SnGe3C4 (space group Cm); GGA-PBEsol (remark: doubtful: it relaxed to a cell whose proportions differ from the given one's by over 8%); hole effective mass mh* harmonically averaged over directions: 0.076 m_e; ΔE_mix vs. Cmmm GeC and Cmmm SnC: 26.48 meV/atom